{"compound": "low quartz (silicon(IV) oxide)", "method": "HSE06@PBE", "calculated maximum gap around the Fermi energy [eV]": 7.535, "calculated energy gap between occupied and unoccupied states [eV]": 7.535, "measured": "band gap = 9.0 eV (quartz, approximate)"}
{"compound": "Ni5Te8", "space_group": "P-3m1, #164", "method": "GGA-PBE", "electronic DOS in a window of about ±0.4 eV centered on the Fermi energy [states/eV per atom]": 0.611}